With r2SCAN+rVV10//rev-vdW-DF2, we obtain for CH3CH2NHCH3 adsorbed on δ-Ni2Si(100) (b < a < c setting) with Ni termination (remark: the same calculation in rev-vdW-DF2 missed its lab check) a chemisorption or physisorption energy (negative if bound) of -1.76 eV and an energy of formation from CH4(g), NH3(g) and H2(g) of 0.97 eV.

With RPBE-D3//r2SCAN+rVV10, we obtain for AlEt3 adsorbed on 4H-SiC(0001), with one H on each top Si atom (adsorbed as the whole molecule, 1.02 per square nanometre) (remark: not checked against measurements; counts from the monomer, though the vapour can be largely dimers) an E_slab+ads − E_slab − E_ads,free of -0.61 eV.

With rev-vdW-DF2, we obtain for Al(N(CH3)2)2(iPr-amd) adsorbed on Al/Co-terminated CoAl(110) (iPr-amd: N,N'-diisopropylacetamidinate) (remark: this method missed its lab check) a chemisorption or physisorption energy (negative if bound) of -1.98 eV and a formation energy relative to Al(s), CH4(g), NH3(g) and H2(g) of 6.79 eV.

Calculations on NMe3 adsorbed on bare TiN(100) (coverage 0.86 per nm², intact) with vdW-DF2 (remark: the same calculation in r2SCAN+rVV10 missed its lab check) yield an E_slab+ads − E_slab − E_ads,free of -0.86 eV.

Calculations on HfCl4 on unpassivated, bare Ag(111) (adsorbed as the whole molecule, 0.87 per square nanometre) with r2SCAN+rVV10 (remark: this method missed its lab check) yield an E_slab+ads − E_slab − E_ads,free of -0.74 eV.

With r2SCAN+rVV10//rev-vdW-DF2, we obtain for CH3OH(ads) on O-precovered Ru(0001) with an O areal density of 11.8 × 10^14 cm⁻² (slab area 1.02 × 10⁻¹⁴ cm² per cell) (remark: the same calculation in rev-vdW-DF2 missed its lab check on clean surfaces) a chemisorption or physisorption energy (negative if bound) of -0.97 eV and an adsorption energy relative to that on the clean surface (positive = destabilized) of -0.05 eV.

With r2SCAN+rVV10//rev-vdW-DF2, we obtain for MoCl5(ads) on B-precovered Mo(110) with an B areal density of 23.2 × 10^14 cm⁻² (slab area 1.12 × 10⁻¹⁴ cm² per cell) (remark: the same calculation in rev-vdW-DF2 missed its lab check on clean surfaces) a chemisorption or physisorption energy (negative if bound) of -1.55 eV.

Calculations on HfCl4 adsorbed on GaN(10-10), with one NH2 on each top Ga and one H on each top N (coverage 1.01 per nm², intact) with rev-vdW-DF2//r2SCAN+rVV10 (remark: not checked against measurements) yield an E_slab+ads − E_slab − E_ads,free of -2.06 eV.

Calculations on CH3NH2 on MnP-type RhSi(011), Si-terminated, in the b < a < c axis setting with RPBE//rev-vdW-DF2 (remark: the same calculation in rev-vdW-DF2 missed its lab check) yield a chemisorption or physisorption energy (negative if bound) of -0.82 eV and an energy of formation from CH4(g), NH3(g) and H2(g) of 0.34 eV.

With vdW-DF2, we obtain for HNEt2 adsorbed on bare Rh(111) (adsorbed as the whole molecule, 1.01 per square nanometre) (remark: the same calculation in r2SCAN+rVV10 missed its lab check) an E_slab+ads − E_slab − E_ads,free of -1.06 eV.

Calculations on aniline adsorbed on amorphous SiO2 with 2.1 OSiMe3 and 2.1 OH per nm² (adsorbed as the whole molecule, 0.69 per square nanometre) with HSE06-D3//r2SCAN+rVV10 (remark: not checked against measurements; distant slab atoms move, so it may depend on the cell's size; one small patch, and a learned potential made the glass; the surface is metastable, as it has a lower form) yield an E_slab+ads − E_slab − E_ads,free of -0.82 eV.

With HSE06-D3//r2SCAN+rVV10, we obtain for W(NtBu)2(NMe2)2 adsorbed on hydroxylated anatase TiO2(001), with 4.7 terminal OH per nm² (adsorbed as the whole molecule, 0.39 per square nanometre) (remark: not checked against measurements; the real surface's reconstruction is left out) an E_slab+ads − E_slab − E_ads,free of -1.81 eV.

Calculations on Mo(PF3)6 adsorbed on Si-terminated tetragonal MoSi2(112) with rev-vdW-DF2 (remark: this method missed its lab check) yield a chemisorption or physisorption energy (negative if bound) of -0.51 eV and a formation energy relative to Mo(s), HF(g), PH3(g) and H2(g) of -11.97 eV.

With optB88-vdW//rev-vdW-DF2, we obtain for BF3 on Ir(211) (remark: the same calculation in rev-vdW-DF2 missed its lab check) a chemisorption or physisorption energy (negative if bound) of -0.31 eV and an energy of formation from HF(g), BH3(g) and H2(g) of -4.54 eV.

Calculations on Si2H6 adsorbed on the (131) surface of C54-phase TiSi2 with mixed Si/Ti termination (lattice parameters a < b < c) with r2SCAN+rVV10//rev-vdW-DF2 (remark: the same calculation in rev-vdW-DF2 missed its lab check) yield a chemisorption or physisorption energy (negative if bound) of -1.76 eV and an E_f (vs. SiH4(g), H2(g)) of -1.64 eV.

Calculations on WOI3 on W(110) with RPBE//rev-vdW-DF2 (remark: the same calculation in rev-vdW-DF2 missed its lab check; some starts fell apart, so it may be short-lived) yield a chemisorption or physisorption energy (negative if bound) of -3.97 eV and a formation energy relative to W(s), HI(g), H2O(g) and H2(g) of -4.60 eV.

Calculations on pyridine adsorbed on chlorinated monoclinic HfO2(-111), with 2.3 terminal Cl and 6.9 bridging Cl per nm² (adsorbed as the whole molecule, 0.76 per square nanometre) with HSE06-D3//r2SCAN+rVV10 (remark: not checked against measurements) yield an E_slab+ads − E_slab − E_ads,free of -0.55 eV.

With r2SCAN+rVV10, we obtain for B2H6 adsorbate on a fluorinated α-Al2O3(0001) slab, 15.3 bridging F atoms/nm² (adsorbed as the whole molecule, 0.73 per square nanometre) (remark: not checked against measurements) an E_slab+ads − E_slab − E_ads,free of -0.21 eV.

With ωB97M-V//r2SCAN+rVV10, we obtain for ZnEt2 adsorbed on amorphous InGaZnO4 with 6.9 OH per nm² (coverage 0.43 per nm², intact) (remark: not checked against measurements; one small patch, and a learned potential made the glass; the surface is metastable, as it has a lower form) an E_slab+ads − E_slab − E_ads,free of -1.26 eV.

With r2SCAN+rVV10//rev-vdW-DF2, we obtain for BH2Cl on Cu(111) (remark: the same calculation in rev-vdW-DF2 missed its lab check) a chemisorption or physisorption energy (negative if bound) of -1.39 eV and an energy of formation from BH3(g), HCl(g) and H2(g) of -2.33 eV.

Calculations on Ti(NMe2)4 adsorbed on Si(100)-(2×1), with one F on each dimer atom (coverage 0.85 per nm², intact) with HSE06-D3//r2SCAN+rVV10 (remark: not checked against measurements; partly dissociated, with a bond stretched by over 18%; at best metastable, as a reacted form is lower in r2SCAN+rVV10) yield an E_slab+ads − E_slab − E_ads,free of -1.22 eV.

With rev-vdW-DF2, we obtain for benzotriazole adsorbed on bare β-Mo2N(001) (adsorbed as the whole molecule, 0.69 per square nanometre) (remark: the same calculation in r2SCAN+rVV10 missed its lab check; the surface is metastable, as it has a lower form) an E_slab+ads − E_slab − E_ads,free of -2.81 eV.

With r2SCAN+rVV10, we obtain for adsorbed H2O on a fluorinated wz-ZnO (10-10) surface carrying 11.9 F atoms per nm² (adsorbed as the whole molecule, 0.75 per square nanometre) (remark: not checked against measurements; the surface is metastable, as it has a lower form) an E_slab+ads − E_slab − E_ads,free of -0.88 eV.

Calculations on BH3/β-Si3N4(0001) with 6.0 NH2 and 6.0 NH per nm² (adsorbed as the whole molecule, 0.67 per square nanometre) with ωB97M-V//r2SCAN+rVV10 (remark: not checked against measurements; counts from the monomer, though the vapour can be largely dimers) yield an E_slab+ads − E_slab − E_ads,free of -1.69 eV.